Relaxed structures from a DFT study of these cases:
- a Ga vacancy with added H near the interface of amorphous HfO2 on amorphous InGaZnO4
- a Ga vacancy near the interface of amorphous HfO2 on amorphous InGaZnO4

They can include metastable forms and reference structures, such as a clean host or a free molecule. Learned potentials proposed many of the starting structures, and made any amorphous part.

A periodic cell (Ga19HHf40In20O160Zn20, charge -2), relaxed in r2SCAN:
260
Lattice="11 0 0 0 11 0 0 0 26.3517" pbc="T T T"
O 7.912 1.081 0.046
O 6.058 8.399 0.11
In 1.722 9.321 0.253
O 4.374 5.702 0.426
O 5.21 0.095 0.452
Ga 0.838 4.347 0.706
O 3.44 8.268 0.656
In 9.587 2.118 0.933
O 10.347 5.588 0.86
Zn 5.236 2.036 0.995
O 0.192 7.957 1.142
O 7.624 9.807 1.524
Zn 6.949 7.453 1.59
O 7.161 5.4 1.691
In 4.879 9.568 1.801
In 1.874 1.06 1.887
In 9.682 9.543 1.884
O 0.74 10.297 1.863
O 0.703 2.83 1.957
O 1.818 5.373 1.982
Zn 7.275 0.618 2.077
O 3.644 2.186 2.179
Ga 8.981 5.51 2.22
In 3.632 6.598 2.185
O 6.615 2.424 2.344
O 8.75 7.445 2.306
Ga 0.651 6.789 2.508
O 9.214 3.666 2.645
O 9.259 0.856 2.686
O 3.223 10.497 2.732
O 5.336 7.747 2.789
Zn 2.975 3.801 2.911
Zn 6.2 4.192 2.973
O 2.002 7.849 3.119
O 5.842 10.862 3.397
O 4.505 4.924 3.486
O 10.444 5.932 3.638
Ga 1.715 9.654 3.568
Zn 4.234 0.956 3.698
In 0.08 3.834 3.792
Zn 8.199 2.41 3.885
O 10.258 9.268 3.933
O 1.216 0.612 4.1
O 7.606 5.973 4.533
In 9.078 7.587 4.55
O 1.97 3.992 4.557
In 10.209 0.295 4.665
In 5.714 7.166 4.773
Ga 6.817 10.365 4.852
O 6.757 3.247 4.979
O 3.6 6.821 5.01
O 7.233 8.627 4.978
O 10.171 2.585 5.168
O 8.178 0.632 5.252
O 2.346 9.562 5.334
O 3.732 1.77 5.366
In 3.557 4.82 5.616
Ga 7.205 4.778 5.88
In 2.055 0.595 6.106
Zn 5.425 2.136 6.067
Ga 2.956 8.065 6.165
O 5.949 0.081 6.321
O 5.581 5.561 6.33
O 9.826 7.502 6.505
O 0.04 10.623 6.567
O 4.749 8.455 6.735
Ga 10.615 3.049 6.915
Ga 7.729 0.943 7.115
Zn 0.217 8.719 7.181
O 0.044 4.78 7.276
O 8.272 4.832 7.364
O 1.765 7.514 7.432
Ga 4.893 10.117 7.512
O 0.988 1.928 7.586
O 3.139 4.543 7.617
Ga 9.668 6.055 7.604
O 6.468 2.242 7.684
O 9.186 2.156 7.749
Zn 5.569 6.958 7.723
O 3.168 10.746 7.736
O 8.509 10.557 8.045
Zn 1.579 5.685 8.21
In 10.418 0.416 8.479
O 7.197 7.268 8.681
In 7.791 3.463 8.941
O 5.841 10.44 9.017
Zn 2.013 2.378 9.145
O 0.569 9.645 9.116
O 4.462 6.489 9.221
Ga 4.127 4.58 9.271
O 10.215 6.565 9.251
In 7.622 9.172 9.288
Ga 2.384 10.095 9.308
Zn 5.49 1.403 9.438
O 3.927 2.714 9.54
O 6.045 4.505 9.981
O 3.673 8.991 9.983
O 2.403 5.369 10.114
O 2.173 0.614 10.269
O 7.152 1.974 10.282
O 10.022 1.101 10.386
In 6.283 6.602 10.544
Ga 3.131 7.202 10.48
O 8.888 4.046 10.669
Ga 9.571 5.799 10.743
O 9.225 9.16 10.732
O 1.267 2.864 10.929
Ga 0.102 8.934 10.907
O 1.477 7.768 11.079
O 6.454 8.759 11.075
Ga 4.922 9.857 11.148
O 5.038 0.683 11.277
In 8.307 0.663 11.384
Zn 0.622 0.92 11.517
In 3.412 1.891 11.569
O 8.101 6.484 11.629
Zn 6.825 3.418 11.682
Ga 1.649 4.501 11.691
O 4.508 6.764 11.844
O 10.913 5.31 11.914
O 3.438 3.932 12.197
O 0.321 10.134 12.279
In 9.857 3.314 12.474
H 1.811 7.311 12.603
In 8.383 8.508 12.595
O 4.212 9.47 12.818
O 7.956 2.216 12.881
Ga 4.423 5.269 12.878
O 7.709 10.546 12.983
O 6.151 4.551 13.141
O 2.636 1.092 13.328
O 10.777 1.636 13.256
O 2.018 6.66 13.342
O 10.146 7.615 13.379
Zn 5.43 8.286 13.537
O 1.096 4.031 13.586
Zn 7.711 5.824 13.687
O 7.089 7.614 13.91
Zn 10.576 10.568 13.928
O 9.336 4.681 14.003
Hf 0.054 6.019 14.039
Zn 3.087 10.329 14.1
Hf 1.44 2.268 14.42
Hf 7.435 0.959 14.561
O 4.236 5.585 14.704
O 1.859 8.903 14.879
O 5.665 2.285 15.032
Hf 2.94 7.248 15.244
O 9.066 10.886 15.192
Hf 5.62 4.266 15.371
O 4.695 8.26 15.399
O 0.71 0.305 15.485
O 8.478 2.358 15.681
O 7.296 5.215 15.713
O 1.566 5.823 15.73
O 2.912 2.705 15.842
O 6.15 10.866 15.767
O 10.122 6.08 15.939
O 0.168 2.763 15.975
O 3.38 10.8 16.049
Hf 9.176 4.297 16.162
Hf 10.014 1.141 16.479
Hf 4.545 1.303 16.494
Hf 1.343 9.744 16.716
Hf 5.867 9.079 16.786
O 7.538 8.064 16.916
O 2.438 7.841 17.203
O 10.829 8.282 17.158
O 5.349 4.261 17.323
Hf 0.595 6.422 17.403
Hf 1.764 3.329 17.488
O 10.889 4.358 17.617
O 10.469 10.622 17.791
O 5.13 7.424 17.943
O 5.861 1.476 18.049
O 8.31 4.604 17.955
Hf 6.746 6.107 18.105
Hf 9.053 8.749 18.13
O 9.358 1.991 18.245
O 3.473 2.263 18.264
O 2.296 10.274 18.367
O 2.109 5.14 18.526
O 7.968 10.404 18.548
O 5.124 9.926 18.557
O 1.036 1.996 18.721
Hf 3.558 8.505 19.005
Hf 5.222 3.22 19.138
O 8.119 7.174 19.178
Hf 9.829 3.791 19.263
O 10.596 6.127 19.314
Hf 9.676 0.455 19.589
Hf 6.319 0.261 19.738
Hf 2.573 0.844 19.686
O 5.845 5.285 19.675
O 1.681 7.782 19.724
O 9.984 8.893 19.979
O 6.851 2.516 20.165
Hf 1.389 5.769 20.347
O 4.569 1.28 20.387
O 8.647 4.787 20.524
O 0.497 0.164 20.604
O 2.997 9.931 20.641
O 9.687 2.221 20.723
O 0.43 4.04 20.721
O 4.278 7.601 20.665
O 4.154 3.835 20.775
O 8.13 0.166 20.906
Hf 9.265 6.703 20.885
Hf 0.794 9.126 21.044
O 2.27 1.989 21.404
O 5.994 9.933 21.457
Hf 4.682 5.721 21.562
Hf 7.557 3.554 21.721
O 0.161 7.012 21.755
Hf 0.37 2.25 21.851
O 7.91 7.832 21.855
O 2.554 5.928 21.971
Hf 4.13 2.341 22.311
O 6.516 5.213 22.267
Hf 4.189 9.23 22.252
Hf 7.909 9.783 22.38
O 2.08 8.684 22.619
O 10.084 9.537 22.579
O 4.035 0.237 22.844
O 6.175 2.439 22.873
O 8.948 5.63 22.852
O 5.089 7.389 23.091
O 8.756 2.869 23.217
O 4.155 4.291 23.199
O 0.595 0.818 23.445
Hf 1.531 6.948 23.43
O 0.419 3.403 23.509
Hf 7.248 6.73 23.555
O 8.525 0.12 24.005
O 7.249 8.778 24.11
O 3.26 2.137 24.299
Hf 9.686 4.426 24.323
Hf 10.406 10.409 24.373
Hf 7.344 1.995 24.548
O 3.982 9.277 24.507
O 6.132 0.325 24.56
O 0.097 6.019 24.6
O 2.954 6.334 24.693
Hf 4.133 0.253 24.867
O 5.893 5.846 24.881
O 0.615 8.631 24.9
Hf 1.192 2.066 24.985
Hf 3.977 4.343 25.162
O 8.485 6.402 25.241
Hf 4.581 7.418 25.3
O 8.183 3.661 25.517
O 5.542 3.077 25.733
Hf 7.274 10.036 25.784
O 10.818 0.79 25.927
O 10.706 3.325 25.91
Hf 10.154 7.276 25.865
O 9.3 9.261 25.909
O 2.225 3.703 25.998
O 2.389 0.386 26.105
Zn 6.784 4.792 26.259

A periodic cell (Ga19HHf40In20O160Zn20, charge -2), relaxed in r2SCAN:
260
Lattice="11 0 0 0 11 0 0 0 26.3517" pbc="T T T"
O 7.861 1.044 0.057
O 6.051 8.386 0.106
In 1.728 9.309 0.232
O 4.385 5.699 0.433
O 5.176 0.08 0.459
Ga 0.869 4.338 0.717
O 3.44 8.258 0.664
In 9.511 2.169 0.884
O 10.369 5.592 0.888
Zn 5.231 2.018 1.004
O 0.207 7.957 1.118
O 7.608 9.782 1.534
Zn 6.97 7.485 1.593
O 7.173 5.413 1.703
In 4.846 9.564 1.82
In 9.686 9.571 1.848
O 0.739 10.294 1.831
In 1.871 1.041 1.916
O 0.757 2.853 1.992
O 1.843 5.372 1.976
Zn 7.261 0.598 2.083
O 3.655 2.145 2.206
Ga 8.989 5.509 2.238
In 3.643 6.596 2.206
O 6.631 2.429 2.344
O 8.778 7.456 2.294
Ga 0.651 6.77 2.472
O 9.262 0.845 2.626
O 9.217 3.656 2.654
O 5.361 7.748 2.787
O 3.195 10.433 2.819
Zn 2.948 3.769 2.904
Zn 6.188 4.205 2.95
O 1.983 7.83 3.12
O 5.828 10.867 3.405
O 4.49 4.89 3.464
O 10.454 5.932 3.635
Ga 1.602 9.617 3.577
Zn 4.195 0.917 3.739
In 0.098 3.849 3.803
Zn 8.127 2.455 3.872
O 10.327 9.297 3.904
O 1.23 0.615 4.085
O 7.661 6.002 4.536
In 9.115 7.619 4.511
In 10.182 0.396 4.579
O 1.991 4.022 4.58
In 5.786 7.218 4.775
Ga 6.798 10.408 4.877
O 6.722 3.306 5.004
O 3.674 6.853 4.951
O 7.291 8.684 4.972
O 8.133 0.721 5.213
O 10.185 2.644 5.2
O 3.708 1.704 5.417
O 2.054 9.427 5.43
In 3.632 4.845 5.567
Ga 7.251 4.821 5.899
In 2.011 0.566 6.139
Zn 5.388 2.166 6.104
Ga 3.006 8.031 6.158
O 5.636 5.632 6.316
O 5.925 0.103 6.354
O 9.92 7.513 6.447
O 10.936 10.773 6.442
O 4.77 8.497 6.719
Zn 0.373 8.817 6.778
Ga 10.64 3.045 6.956
Ga 7.712 0.994 7.098
O 0.099 4.766 7.384
O 8.344 4.892 7.381
O 1.813 7.407 7.379
O 0.995 1.908 7.62
O 3.285 4.471 7.57
Ga 9.78 6.086 7.554
Ga 4.83 10.151 7.564
O 6.478 2.303 7.691
Zn 5.572 6.991 7.735
O 9.188 2.178 7.775
O 3.065 10.621 7.785
O 8.464 10.577 7.989
Zn 1.755 5.605 8.136
In 10.381 0.39 8.432
O 7.195 7.288 8.699
O 0.493 9.57 8.719
In 7.82 3.494 8.967
O 5.84 10.514 9.028
Zn 2.041 2.144 9.189
O 4.516 6.417 9.217
Ga 4.189 4.517 9.275
O 10.254 6.643 9.288
In 7.578 9.215 9.255
Ga 2.307 9.771 9.426
Zn 5.509 1.43 9.475
O 3.928 2.651 9.564
O 3.896 8.924 9.931
O 6.101 4.476 10.001
Ga 10.884 8.314 9.979
O 2.449 5.355 10.104
O 2.139 0.363 10.329
O 7.167 2.018 10.317
O 10.075 0.89 10.412
Ga 3.23 7.168 10.495
O 9.146 3.942 10.574
In 6.321 6.596 10.577
O 1.607 8.156 10.55
O 9.285 8.995 10.551
Ga 9.65 5.695 10.778
O 1.358 2.713 10.945
O 6.561 8.813 11.105
Ga 4.986 9.868 11.147
O 5.085 0.704 11.348
In 8.309 0.725 11.412
Zn 0.632 0.581 11.576
In 3.375 1.808 11.614
Ga 1.719 4.385 11.631
O 8.172 6.398 11.588
Zn 6.659 3.383 11.769
O 0.097 5.346 11.839
O 4.567 6.741 11.842
O 3.476 3.881 12.222
In 9.917 3.249 12.499
In 8.613 8.461 12.518
O 0.119 9.892 12.535
H 0.609 9.09 12.765
O 4.305 9.455 12.819
O 7.904 2.23 12.92
Ga 4.158 5.37 13.016
O 8.079 10.537 13.051
O 10.71 1.47 13.196
O 6.086 4.604 13.158
O 2.549 0.927 13.308
O 10.287 7.464 13.321
O 2.32 6.373 13.422
O 1.021 3.839 13.517
Zn 5.557 8.288 13.531
Zn 7.771 5.816 13.651
O 7.243 7.648 13.823
O 9.422 4.67 13.942
Hf 0.282 5.936 13.967
Zn 10.238 10.648 14.023
Zn 3.144 10.202 14.123
Hf 1.388 2.1 14.443
Hf 7.426 0.985 14.633
O 4.367 5.547 14.87
O 1.874 8.788 14.877
O 5.66 2.243 15.03
Hf 5.781 4.241 15.327
Hf 3.01 7.136 15.282
O 4.738 8.238 15.361
O 0.636 0.285 15.523
O 8.934 10.87 15.453
O 8.452 2.384 15.708
O 7.422 5.247 15.659
O 2.858 2.604 15.799
O 6.098 10.846 15.752
O 0.092 2.778 15.931
O 1.71 5.653 15.873
O 10.284 6.06 15.864
O 3.342 10.754 16.039
Hf 9.278 4.329 16.12
Hf 4.523 1.267 16.48
Hf 9.99 1.16 16.592
Hf 1.35 9.706 16.687
Hf 5.866 9.052 16.789
O 7.548 8.063 16.914
O 2.437 7.822 17.226
O 10.826 8.278 17.161
O 5.485 4.266 17.31
Hf 1.784 3.372 17.435
Hf 0.635 6.422 17.419
O 10.919 4.355 17.629
O 8.378 4.642 17.922
O 5.131 7.411 17.932
O 10.44 10.615 17.869
O 5.841 1.457 18.031
Hf 6.762 6.088 18.102
Hf 9.055 8.764 18.135
O 3.48 2.301 18.233
O 9.323 1.997 18.318
O 2.275 10.265 18.353
O 5.101 9.916 18.548
O 1.041 1.995 18.633
O 2.142 5.125 18.577
O 7.939 10.396 18.592
Hf 3.547 8.495 19.004
Hf 5.228 3.224 19.109
O 8.13 7.176 19.178
Hf 9.834 3.815 19.271
O 10.606 6.109 19.321
Hf 2.548 0.852 19.65
Hf 6.292 0.25 19.739
Hf 9.638 0.448 19.651
O 5.854 5.287 19.677
O 1.669 7.773 19.729
O 9.974 8.874 20.002
O 6.835 2.497 20.151
O 4.54 1.264 20.364
Hf 1.395 5.756 20.363
O 8.634 4.792 20.529
O 0.482 0.18 20.61
O 2.97 9.925 20.633
O 0.431 4.027 20.729
O 4.267 7.589 20.665
O 9.658 2.239 20.776
O 4.172 3.825 20.769
O 8.091 0.178 20.948
Hf 9.266 6.714 20.883
Hf 0.798 9.122 21.041
O 2.261 1.99 21.378
O 5.973 9.912 21.455
Hf 4.688 5.705 21.561
Hf 7.559 3.522 21.711
O 0.161 7.014 21.768
Hf 0.37 2.244 21.86
O 7.894 7.818 21.858
O 2.558 5.92 21.986
Hf 4.172 9.213 22.244
Hf 4.121 2.325 22.294
O 6.522 5.185 22.27
Hf 7.885 9.769 22.395
O 2.072 8.678 22.621
O 10.056 9.547 22.579
O 4.018 0.218 22.836
O 6.162 2.409 22.861
O 8.96 5.634 22.867
O 5.091 7.372 23.094
O 4.155 4.274 23.197
O 8.703 2.891 23.271
Hf 1.527 6.942 23.435
O 0.597 0.808 23.451
O 0.395 3.392 23.521
Hf 7.249 6.706 23.549
O 8.5 0.111 24.019
O 7.253 8.749 24.122
O 3.251 2.118 24.286
Hf 9.678 4.421 24.35
Hf 10.387 10.413 24.372
O 3.96 9.257 24.51
O 6.108 0.298 24.559
Hf 7.296 1.987 24.57
O 0.096 6.012 24.613
O 2.952 6.319 24.7
Hf 4.11 0.236 24.858
O 5.893 5.816 24.879
O 0.597 8.629 24.89
Hf 1.188 2.058 24.997
Hf 3.993 4.335 25.16
O 8.482 6.338 25.264
Hf 4.581 7.402 25.304
O 8.228 3.594 25.626
O 5.557 3.05 25.726
Hf 7.254 10.018 25.788
O 10.776 0.811 25.919
O 10.737 3.341 25.928
Hf 10.147 7.268 25.869
O 9.288 9.25 25.916
O 2.253 3.682 26.006
O 2.369 0.382 26.105
Zn 6.828 4.81 26.259

A periodic cell (Ga19HHf40In20O160Zn20, charge -2), relaxed in r2SCAN:
260
Lattice="11 0 0 0 11 0 0 0 26.3517" pbc="T T T"
O 7.907 1.084 0.049
O 6.053 8.403 0.114
In 1.719 9.324 0.25
O 4.377 5.703 0.426
O 5.21 0.099 0.453
Ga 0.839 4.347 0.706
O 3.436 8.271 0.655
In 9.586 2.118 0.928
O 10.353 5.594 0.868
Zn 5.234 2.039 0.991
O 0.188 7.963 1.144
O 7.626 9.806 1.526
Zn 6.949 7.456 1.587
O 7.161 5.402 1.689
In 4.877 9.568 1.798
In 1.878 1.06 1.88
In 9.682 9.541 1.885
O 0.742 10.298 1.869
O 0.708 2.83 1.96
O 1.819 5.37 1.985
Zn 7.272 0.618 2.072
O 3.645 2.189 2.183
Ga 8.981 5.51 2.22
In 3.63 6.6 2.176
O 8.747 7.443 2.312
O 6.607 2.422 2.352
Ga 0.648 6.787 2.505
O 9.215 3.667 2.643
O 9.255 0.864 2.691
O 3.225 10.501 2.736
O 5.333 7.746 2.789
Zn 2.973 3.806 2.91
Zn 6.198 4.195 2.964
O 2 7.846 3.119
O 5.845 10.859 3.398
O 4.508 4.923 3.491
O 10.445 5.931 3.642
Ga 1.719 9.652 3.565
Zn 4.242 0.962 3.696
In 0.08 3.832 3.79
Zn 8.196 2.408 3.874
O 10.248 9.268 3.939
O 1.213 0.609 4.108
O 7.606 5.962 4.535
O 1.971 3.988 4.564
In 9.075 7.581 4.551
In 10.209 0.294 4.667
In 5.712 7.149 4.766
Ga 6.819 10.355 4.85
O 6.768 3.235 4.991
O 3.597 6.81 5.017
O 7.228 8.616 4.984
O 10.176 2.587 5.174
O 8.182 0.619 5.257
O 2.343 9.555 5.335
O 3.738 1.768 5.371
In 3.563 4.808 5.617
Ga 7.213 4.769 5.887
In 2.057 0.594 6.101
Zn 5.434 2.131 6.069
Ga 2.957 8.059 6.166
O 5.95 0.074 6.319
O 5.585 5.549 6.333
O 9.828 7.488 6.506
O 0.043 10.607 6.584
O 4.749 8.444 6.738
Ga 10.621 3.051 6.919
Ga 7.736 0.942 7.112
Zn 0.217 8.704 7.17
O 0.04 4.777 7.32
O 8.277 4.827 7.376
O 1.77 7.516 7.444
Ga 4.886 10.112 7.495
O 0.996 1.924 7.579
O 3.147 4.542 7.625
Ga 9.662 6.061 7.628
O 9.194 2.149 7.748
O 6.473 2.23 7.692
Zn 5.588 6.953 7.717
O 3.157 10.725 7.73
O 8.499 10.557 8.054
Zn 1.594 5.681 8.206
In 10.418 0.405 8.478
O 7.215 7.263 8.675
In 7.807 3.446 8.951
O 5.802 10.417 9.023
Zn 2.024 2.381 9.134
O 4.495 6.476 9.225
O 0.567 9.603 9.156
Ga 4.155 4.57 9.266
O 10.207 6.603 9.271
In 7.592 9.177 9.286
Ga 2.377 10.093 9.303
Zn 5.503 1.396 9.442
O 3.938 2.713 9.535
O 6.064 4.487 9.976
O 3.619 8.956 10.014
O 2.408 5.413 10.131
O 2.175 0.615 10.251
O 7.172 1.95 10.287
O 10.05 1.091 10.379
In 6.309 6.581 10.543
Ga 3.188 7.167 10.512
O 8.904 4.041 10.675
O 9.176 9.225 10.749
Ga 9.577 5.796 10.752
O 1.299 2.878 10.916
Ga 0.032 8.988 10.924
O 6.434 8.743 11.068
Ga 4.91 9.851 11.146
O 1.445 7.771 11.158
O 5.029 0.675 11.266
In 8.343 0.651 11.398
Zn 0.643 0.945 11.523
In 3.413 1.891 11.569
O 8.111 6.491 11.629
Zn 6.838 3.396 11.691
Ga 1.667 4.505 11.715
O 10.934 5.318 11.901
O 4.535 6.75 11.857
H 1.542 7.499 12.135
O 3.455 3.931 12.187
O 0.349 10.148 12.285
In 9.869 3.322 12.502
In 8.36 8.512 12.615
O 4.194 9.462 12.804
O 7.971 2.209 12.884
Ga 4.429 5.256 12.901
O 7.701 10.546 12.991
O 6.166 4.543 13.134
O 10.776 1.621 13.247
O 2.629 1.078 13.317
O 10.165 7.636 13.303
O 2.014 6.634 13.372
Zn 5.402 8.262 13.525
O 1.08 4.002 13.573
Zn 7.722 5.822 13.691
O 7.069 7.603 13.911
Zn 10.596 10.563 13.943
O 9.349 4.7 13.995
Hf 0.115 6.048 14.003
Zn 3.068 10.3 14.102
Hf 1.442 2.247 14.43
Hf 7.441 0.959 14.572
O 4.268 5.559 14.722
O 1.817 8.905 14.887
O 5.672 2.276 15.031
Hf 2.899 7.196 15.175
O 9.079 10.893 15.198
Hf 5.66 4.257 15.376
O 4.654 8.24 15.367
O 0.719 0.327 15.493
O 8.481 2.373 15.681
O 7.322 5.228 15.707
O 2.912 2.691 15.835
O 1.609 5.755 15.796
O 6.156 10.859 15.766
O 10.168 6.103 15.911
O 0.155 2.788 15.964
O 3.395 10.785 16.04
Hf 9.217 4.324 16.149
Hf 10.017 1.16 16.485
Hf 4.545 1.296 16.489
Hf 1.332 9.734 16.72
Hf 5.824 9.062 16.754
O 7.516 8.08 16.915
O 2.41 7.849 17.197
O 10.807 8.294 17.167
O 5.377 4.266 17.325
Hf 0.612 6.446 17.414
Hf 1.773 3.362 17.475
O 10.9 4.377 17.618
O 10.461 10.637 17.798
O 8.331 4.63 17.942
O 5.113 7.416 17.933
O 5.858 1.475 18.047
Hf 6.742 6.111 18.1
Hf 9.036 8.762 18.131
O 9.358 2.01 18.247
O 3.476 2.277 18.256
O 2.296 10.286 18.361
O 5.117 9.92 18.541
O 2.122 5.144 18.554
O 7.968 10.425 18.561
O 1.041 2.023 18.708
Hf 3.544 8.504 18.991
Hf 5.22 3.223 19.134
O 8.112 7.184 19.175
Hf 9.83 3.813 19.259
O 10.596 6.125 19.319
Hf 9.659 0.473 19.589
Hf 6.309 0.256 19.73
Hf 2.564 0.858 19.673
O 5.844 5.292 19.675
O 1.668 7.787 19.722
O 9.975 8.884 19.983
O 6.846 2.518 20.16
O 4.56 1.282 20.38
Hf 1.387 5.772 20.357
O 8.64 4.801 20.522
O 0.483 0.177 20.599
O 2.982 9.936 20.637
O 9.674 2.239 20.726
O 0.425 4.046 20.733
O 4.268 7.604 20.658
O 4.155 3.837 20.775
O 8.119 0.177 20.916
Hf 9.264 6.718 20.878
Hf 0.788 9.134 21.04
O 2.264 1.993 21.402
O 5.986 9.931 21.451
Hf 4.683 5.725 21.556
Hf 7.56 3.553 21.712
Hf 0.364 2.253 21.846
O 0.157 7.021 21.762
O 7.903 7.837 21.856
O 2.555 5.935 21.978
Hf 4.179 9.232 22.24
Hf 4.127 2.343 22.305
O 6.515 5.213 22.266
Hf 7.9 9.788 22.38
O 2.073 8.692 22.619
O 10.075 9.543 22.579
O 4.033 0.239 22.84
O 6.173 2.441 22.871
O 8.948 5.637 22.855
O 5.084 7.391 23.086
O 8.753 2.871 23.217
O 4.153 4.292 23.198
O 0.591 0.82 23.445
Hf 1.528 6.955 23.43
O 0.415 3.403 23.511
Hf 7.247 6.731 23.55
O 8.52 0.123 24.01
O 7.243 8.779 24.113
O 3.256 2.137 24.298
Hf 9.685 4.427 24.319
Hf 10.402 10.412 24.371
Hf 7.34 1.999 24.544
O 3.978 9.279 24.504
O 6.128 0.327 24.559
O 0.097 6.02 24.603
O 2.951 6.339 24.697
Hf 4.131 0.254 24.861
O 5.889 5.849 24.878
O 0.611 8.634 24.9
Hf 1.191 2.069 24.982
Hf 3.976 4.346 25.158
O 8.481 6.404 25.247
Hf 4.579 7.422 25.292
O 8.184 3.662 25.519
O 5.542 3.08 25.731
Hf 7.272 10.038 25.783
O 10.818 0.793 25.931
O 10.705 3.329 25.912
Hf 10.152 7.277 25.864
O 9.298 9.263 25.91
O 2.226 3.703 25.999
O 2.389 0.386 26.107
Zn 6.787 4.8 26.252
